At the transition-state theory on ωB97M-V//r2SCAN+rVV10 level, the reaction O-H* + Hf(MeCp)2Me2 → O-Hf(MeCp)Me2* + MeCpH (Hf(MeCp)2Me2 = dimethylbis(methylcyclopentadienyl)hafnium) at a full inhibitor layer of bis(dimethylamino)dimethylsilane (bound by SiMe2(NMe2)2 + H* → SiC4H12N* + C2H7N; 1.7 per nm²) on a-HfO2 (6.7 OH/nm²) (1.19 nm² supercell, gas pressure 10 Pa) (remark: not checked against measurements; a higher saddle may lie on the way; a surface atom is drawn up, over an unknown barrier; an unconfirmed saddle; crowded by its periodic images; one patch of a glass that a learned potential made; with estimated vibrations) shows a log10 k_fwd (k_fwd in s⁻¹, adsorbed reactant) at 250 °C of -20.1.